{"compound": "Pt2GeSi", "space_group": "P2_1/m", "system": "keeping the Ni2GeSi lattice", "method": "GGA-PBE", "N(E) within ~0.2 eV of EF [states/eV per atom]": 0.202}
{"compound": "InBSbAs", "space_group": "R3m", "method": "r²SCAN", "formation energy [eV/atom]": 0.11}
{"compound": "Mn6ZnSn6", "space_group": "P6/mmm", "method": "GGA-PBE", "lattice parameter along the a axis [Å]": 5.452, "cell length c [Å]": 9.038}
{"compound": "Hg2Zn2Se2TeS", "space_group": "P3m1", "method": "optB88-vdW", "formation energy [eV/atom]": -0.43}